alpha-quartz SiO2 (P3221), Al on Si's site next to As on Si's site, charge +1, spin 1/2, about C1 symmetry, nucleus: O with 2 Si at 1.59 to 1.63 Å, 2.58 Å from the atom with the most spin by HSE06 (remark: HSE06, which gave the structure, may spread the hole too far) -> isotropic ¹⁷O hyperfine coupling a -2.79 MHz, axial ¹⁷O hyperfine coupling b (A∥ = a + 2b) -13.8 MHz, quadrupole coupling eQVzz/h of ¹⁷O -5.14 MHz, field-gradient asymmetry η 0.63, net spin on the atom (in its Voronoi cell) 0.075 electrons, net s spin on the atom (in its PAW sphere) 0.001 electrons